- NTiV [P3m1], (11-20)-oriented surface, 8.7 Å thick film: DFT (r2SCAN) (remark: doubtful) surface energy 2.88 J/m2